Simulation summary

DFT-PBEsol predicts that KRbMg3GeP4 [#3] (+2.4% strain along the [001] axis, no transverse cell relaxation) (remark: without LO-TO splitting) has a top optical phonon of 372 cm⁻¹.
DFT-PBEsol predicts that Ag2Al [#139] (remark: without LO-TO splitting) has a top optical phonon of 214 cm⁻¹.
DFT-HSE06 gives CdFe2SiP [#107] (remark: without LO-TO splitting) a top optical phonon of 445 cm⁻¹.
DFT-PBEsol predicts that Mg3CuGa3Ge2 [#189] (remark: without LO-TO splitting) has a top optical phonon of 237 cm⁻¹.
PET-OMAD-S (machine-learned potential) predicts that Cd2AsI [I-42d] (on the lattice of Cd2AsBr) (remark: without LO-TO splitting) has a top optical phonon of 267 cm⁻¹.
DFT-PBEsol gives PbZn5S4Te2 [#8] (cell parameters taken from HgZn5S4Te2) (remark: without LO-TO splitting) a top optical phonon of 331 cm⁻¹.
DFT-HSE06 predicts that LaScAs [#129] (remark: without LO-TO splitting) has a top optical phonon of 265 cm⁻¹.
DFT-r2SCAN predicts that TaPO5 [#129] (remark: without LO-TO splitting) has a top optical phonon of 1184 cm⁻¹.
DFT-PBEsol predicts that Nb2VRh [P4/mmm] (+1.5% biaxial strain in the (001) plane) (remark: without LO-TO splitting) has a top optical phonon of 270 cm⁻¹.
DFT-PBEsol gives CuGa3As2Se2 [#115] (under 1.5 GPa pressure) (remark: without LO-TO splitting) a top optical phonon of 277 cm⁻¹.
MACE-MPA-0 (machine-learned potential) gives Zr2MoAg [#123] (remark: without LO-TO splitting) a top optical phonon of 175 cm⁻¹.
PET-OMat-S (machine-learned potential) gives ScNbFe4 [#216] (remark: without LO-TO splitting) a top optical phonon of 347 cm⁻¹.
vdW-DF-C09 predicts that Mg2Al2S2Se3 [#164] (remark: without LO-TO splitting) has a top optical phonon of 563 cm⁻¹.
PET-MAD-S 1.6 (machine-learned potential) predicts that ordered K0.5Na0.5ZnBi [#99] (remark: without LO-TO splitting) has a top optical phonon of 164 cm⁻¹.
DFT-r2SCAN gives ordered Ga0.5Al0.5As0.5P0.25Sb0.25 [#3] (remark: without LO-TO splitting) a top optical phonon of 392 cm⁻¹.
DFT-PBEsol gives Mg2Pd2Zn [#71] (remark: without LO-TO splitting) a top optical phonon of 301 cm⁻¹.